| Crystal | Space group | Case | Method | Remark | Result |
|---|---|---|---|---|---|
| Ba₃Fe₃Si₂NbO₁₄ | P321 | B_Si defect, site fraction 1/4 | PBEsol+DMFT | not the ground state | largest paramagnetic-state d-shell local moment at long times 4.665 μ_B; largest instantaneous d-shell magnetic moment 4.697 μ_B |
| Zr₃Ti₂Ag (110) | P4/mmm | t_film = 8.7 Å | PBEsol+DMFT | - | largest paramagnetic-state d-shell local moment at long times 0.297 μ_B; largest instantaneous d-shell magnetic moment 1.694 μ_B; quasiparticle mass enhancement 1.104 |
| VF₃ | Pm3̄m | - | PBEsol+DMFT | - | largest paramagnetic-state d-shell local moment at long times 1.958 μ_B; largest instantaneous d-shell magnetic moment 2.078 μ_B |
| Fe4TiSi3 | P4/mmm | neutral Si vacancy (site 3 of 3), 32-atom cell | PBEsol+DMFT | - | largest paramagnetic-state d-shell local moment at long times 0.219 μ_B; largest instantaneous d-shell magnetic moment 1.641 μ_B |
| Cu₂Cr₃SbSe₈ | R3̄m | Oᵢ⁰ defect, 28-atom host supercell | PBEsol+DMFT | - | largest paramagnetic-state d-shell local moment at long times 3.190 μ_B; largest instantaneous d-shell magnetic moment 3.423 μ_B |
| Mg₄NiO₅ | C2/m | - | PBEsol+DMFT | - | largest paramagnetic-state d-shell local moment at long times 1.885 μ_B; largest instantaneous d-shell magnetic moment 1.914 μ_B |
| Fe₄Co₄PtNi | P4mm | - | PBEsol+DMFT | - | largest paramagnetic-state d-shell local moment at long times 2.505 μ_B; largest instantaneous d-shell magnetic moment 2.735 μ_B |
| Mn₆Co₅Ni (001) | Immm | t_film = 6.0 Å | PBEsol+DMFT | - | largest paramagnetic-state d-shell local moment at long times 3.669 μ_B; largest instantaneous d-shell magnetic moment 3.797 μ_B |
| Cu2Sb-type MnAlGe | P4/nmm | Ni substituting for Ge, 25% Ni | PBEsol+DMFT | - | largest paramagnetic-state d-shell local moment at long times 1.946 μ_B; largest instantaneous d-shell magnetic moment 2.593 μ_B |
| BaMnAs₂O₈ | C2/m | V_As⁰ defect, 36-atom host supercell | PBEsol+DMFT | not the ground state | largest paramagnetic-state d-shell local moment at long times 3.071 μ_B; largest instantaneous d-shell magnetic moment 3.260 μ_B |
| CrFe4Rh | F-43m | - | PBEsol+DMFT | - | largest paramagnetic-state d-shell local moment at long times 1.431 μ_B; largest instantaneous d-shell magnetic moment 2.636 μ_B |
| CrIr₇ | Fm3̄m | - | PBEsol+DMFT | - | largest paramagnetic-state d-shell local moment at long times 1.250 μ_B; largest instantaneous d-shell magnetic moment 2.406 μ_B |